First-principles data

r2SCAN run on cubic TmH2 (remark: 4f levels left out) finished: computed band gap = 0.00 eV